| Crystal | Symmetry | Theory | Density of states within about 0.2 eV of the Fermi level [states/eV per atom] |
|---|---|---|---|
| YCu5 | F-43m, cubic | WC | 0.573 |